Simulation summary

Within r2SCAN meta-GGA, cesium scandium double molybdate (space group P-3m1) is found to have an energy of formation of -2.59 eV per atom.

Within r2SCAN meta-GGA, Lu1 Sn1 Zn1 (space group P63/mmc) is found to have an energy of formation of -0.55 eV per atom.

Within r²SCAN+rVV10, Al1 Bi1 Cl6 (space group P-1) is found to have an energy of formation of -1.53 eV per atom.

Cd2GeS4 (space group I-42m) was studied in r²SCAN+rVV10, where its energy of formation equals -0.62 eV per atom.

Within r2SCAN meta-GGA, Si1 Ta1 W1 (space group P-62m) is found to have an energy of formation of -0.45 eV per atom.

Ca1 H6 Rb1 Rh1 (space group F-43m) was studied in r2SCAN meta-GGA, where its energy of formation equals -0.32 eV per atom.

Within r²SCAN+D4, Bi1 Br2 Li1 Se1 (space group Cmc21) is found to have an energy of formation of -1.03 eV per atom.

Within r2SCAN meta-GGA, Ag1 Na1 Pd1 (space group F-43m) is found to have an energy of formation of 0.20 eV per atom.

Within r²SCAN+rVV10, F1 Mg1 Rb1 S1 (space group P63mc) is found to have an energy of formation of -2.37 eV per atom.

Ir1 Li1 Sc2 (space group P4/mmm) was studied in DFT (PBEsol), where its energy of formation equals -0.46 eV per atom.

Within DFT (PBEsol), Ac1 Ge1 Na1 S4 (space group P21) is found to have an energy of formation of -1.25 eV per atom.

Within r²SCAN+U, Be1 Cr1 F6 (space group R-3) is found to have an energy of formation of -2.85 eV per atom.

Within vdW-DF-cx, β-gallium monoselenide (space group P63/mmc) is found to have an energy of formation of -0.55 eV per atom. Measurements on GaSe (phase not stated) find a formation enthalpy of -161.2 kJ/mol.

Within r²SCAN+rVV10, Au1 P1 Si1 (space group P63mc) is found to have an energy of formation of -0.20 eV per atom.

Within r²SCAN+rVV10, As1 Se2 Tl1 (space group R-3m) is found to have an energy of formation of -0.24 eV per atom.

Within r2SCAN meta-GGA, Cu1 O4 Sc1 Sr2 (space group P4/mmm) is found to have an energy of formation of -2.77 eV per atom.